[hybrid DFT (HSE06)] zirconium nickel phosphide ZrNi4P2 (P42/mnm), (001)-oriented surface, 5.3 Å thin film: vacuum work function = 4.44 eV
[hybrid DFT (HSE06)] Pd-Ni-Cu compound PdNiCu2 (R-3m), (11-20)-oriented surface, 7.8 Å thin film (remark: doubtful): vacuum work function = 4.36 eV